First-principles data

| crystal | symmetry | theory | result |
|---|---|---|---|
| Al$_2$Ga$_3$Ca$_3$ | #63 | r2SCAN | L* (CIELAB colour) 80; redness (a*) 1; b* (CIELAB color) 0.00; C* 1 |
| Pt2TeSe3 | C2/m | r²SCAN+rVV10 | C11 47.1 GPa; C12 31.0 GPa; C13 40.3 GPa; C22 136 GPa; C23 30.0 GPa; C33 60.7 GPa |
| Ga$_4$Au$_2$Sc$_3$ | #12 | r2SCAN | ε$_1$ at 633 nm 1.3; imaginary permittivity ε″ at 633 nm 19 |
| AuNaS | #68 | HSE06 | calculated E$_{gap}$ 3.16 eV |
| IrCa$_2$N$_2$ | #139 | r2SCAN | ε$_1$ at 633 nm 10; imaginary permittivity ε″ at 633 nm 11 |
| Pb$_2$CaSrBr$_8$ | #10 | r²SCAN+rVV10 | effective electron mass in the b direction 0.30 m0; m$_e$* at 9° from c 0.85 m0; m$_e$* at 9° from the (100) plane normal 7.3 m0 |
| Mg$_3$Y$_4$ | #191 | r2SCAN | DOS(E$_F$) 1.54 per eV per atom |
| OsOF5 | Pna21 | r²SCAN+rVV10 | average electron effective mass 27.00 m0 |